DFT results

Ca$_{2}$RhF$_{8}$ (C2/m, monoclinic) by DFT-r2SCAN → minimum Rh–F interatomic distance 1.87 Å, minimum Ca–F interatomic distance 2.23 Å